First-principles data

Formula, Symmetry, Theory, Shear modulus [GPa], Young's modulus [GPa]
KLiF₂, "C2/c, No. 15", r2SCAN+rVV10, 18, 47
Na₂CdTe₂, "Ibam, No. 72", r2SCAN+rVV10, 9, 24